According to r2SCAN meta-GGA, double perovskite Ba2DySbO6 has an E_f of -2.9 eV atom⁻¹.
According to HSE06 hybrid DFT, monoclinic BaSr3Ca4Sn4 [Pm] has an E_f of -0.7 eV atom⁻¹.
According to HSE06+D3(BJ), a sheet of AuGaBrI3 [P1] (1 layer) (remark: doubtful: it includes the strain energy of another functional's geometry) has an E_f of -0.6 eV atom⁻¹.
At the SCAN level, rhombohedral MoWRu6Ge8 [R3] (remark: doubtful: it includes the strain energy of another functional's geometry) shows an E_f of -0.2 eV atom⁻¹.
According to mBEEF, monoclinic IrPtPd2Ge4 [Pm] (remark: doubtful: it includes the strain energy of another functional's geometry) has an E_f of -0.5 eV atom⁻¹.
According to DFT (PBEsol), tetragonal BaCa3Ag4Se2Te2F4 [I4mm] has an E_f of -1.9 eV atom⁻¹.
At the DFT (PBEsol) level, Li3Al2GaO6 [Cm] shows an E_f of -2.3 eV atom⁻¹.
According to rVV10, a 2D sheet of triclinic HfZr2S3Te3 [P1] (thickness 1 layer) has an E_f of -1.1 eV atom⁻¹.
According to MACE-MPA-0+D3(BJ) (machine-learned potential), tetragonal LaTaO4 [I4_1/a] has an E_f of -3.5 eV atom⁻¹.
According to DFT-LDA, Mo3Se2S2Te2 [Cm] has an E_f of -0.7 eV atom⁻¹.
According to DFT-LDA, tetragonal Cs2MoOBr5 [I4mm] (remark: doubtful: it includes the strain energy of another functional's geometry) has an E_f of -1.7 eV atom⁻¹.
According to SCAN+rVV10, monoclinic Po6Bi4As2Se3 [C2/m] (remark: doubtful: it includes the strain energy of another functional's geometry) has an E_f of -0.1 eV atom⁻¹.
According to MACE-MPA-0 (machine-learned potential), tetragonal Ba2YTaO6 has an E_f of -3.3 eV atom⁻¹.
According to r2SCAN+rVV10, monoclinic Ag4CdGe2S7 [Cc] has an E_f of -0.4 eV atom⁻¹.
According to rVV10, MgPt2Si2 [C2/m] (remark: doubtful: it includes the strain energy of another functional's geometry) has an E_f of -0.6 eV atom⁻¹.
According to HSE06 hybrid DFT, orthorhombic Ti2Co3NiAl10 [Amm2] has an E_f of -0.5 eV atom⁻¹.
At the optB86b-vdW level, rhombohedral In5Al2N3As4 [R3m] (remark: doubtful: it includes the strain energy of another functional's geometry) shows an E_f of 0.0 eV atom⁻¹.
At the MACE-MPA-0 (machine-learned potential) level, trigonal In2Sn7 [P-31m] shows an E_f of 0.0 eV atom⁻¹.
According to DFT (PBEsol), cubic Sc4IrRh3Pt4Zn4 [P-43m] has an E_f of -0.8 eV atom⁻¹.
According to DFT (PBEsol), orthorhombic V2WSi6 [C222] has an E_f of -0.5 eV atom⁻¹.
According to DFT (PBEsol), tetragonal TlHF2 [I4/mcm] has an E_f of -1.7 eV atom⁻¹.
At the HSE06 hybrid DFT level, tetragonal Zr2PdGa [P4/mmm] shows an E_f of -0.6 eV atom⁻¹.
According to DFT (PBEsol), orthorhombic BaAu2SiSe4 [I222] has an E_f of -0.7 eV atom⁻¹.
At the r2SCAN+rVV10 level, trigonal CaSn2Te3 [P-3m1] shows an E_f of -0.8 eV atom⁻¹.